Within r2SCAN+U+rVV10, trigonal cesium potassium manganese chloride Cs3KMn2Cl8 (P-3m1, No. 164) is found to have a convex hull distance ΔE_hull of 66 meV atom⁻¹ and a density of 2.93 g cm⁻³. Within r2SCAN+rVV10, orthorhombic cesium gold hydride Cs6AuH4 (Cmcm, No. 63) is found to have an avg. Bader vol. (Cs) of 43.2 Å^3, an avg. Bader vol. (Au) of 49.6 Å^3 and an avg. Bader vol. (H) of 19.5 Å^3.